CaCdPH(112̄0) surface in P6₃mc, hexagonal, thickness t = 10.5 Å by HSE06 -> computed bandgap energy 2.1 eV